According to rev-vdW-DF2, the band of the symmetric C-H stretch of CH2 bonded to C and N (the lower in wavenumber of 2 such; one mode per cell) at the reacting site after the step O-H* + Hf(NEtMe)4 → O-Hf(NEtMe)3* + HNEtMe on α-cristobalite SiO2(101) with 4.9 single silanols per nm² (1.6 nm² cell) (remark: such values missed their lab check in r2SCAN+rVV10; the product may have lower forms) has a harmonic vibrational wavenumber ν̃ of 2835 cm⁻¹.

At the PBEsol level, the band of the antisymmetric Si-Cl stretch of Cl bonded to Si (one mode per cell) at the reacting site after the step SiH2Cl2(g) → SiHCl2* + H* (at two bonded surface atoms (bare Si and bare Si)) on Si(110) slab with H atoms on the remaining surface sites (simulation cell of 1.3 nm²) (remark: the product may have lower forms) shows a harmonic vibrational wavenumber ν̃ of 544 cm⁻¹.